Calculated properties

MgO2Zn(11-20) slab in No. 160, 4.8 Å film
functional: PBE
electron affinity: 3.43 eV

LiGaAsI in R3m, (11-20) surface, 10.4 Å film
functional: HSE06@PBE
electron affinity: 3.78 eV